First-principles data

InGaS2 [P3m1], sheet, 2 layers; DFT (r2SCAN) (remark: doubtful); ionization potential 6.60 eV
CuPt-type In0.5Ga0.5As (11-20), slab thickness = 6.2 Å; DFT (PBEsol); ionization potential 4.98 eV
ordered Sc0.5In0.5N (010) [Pmmn], slab thickness = 6.8 Å; DFT-LDA; ionization potential 4.43 eV
ordered Mg0.5Zn0.5Cl2, 2D form; DFT (PBE); ionization potential 7.96 eV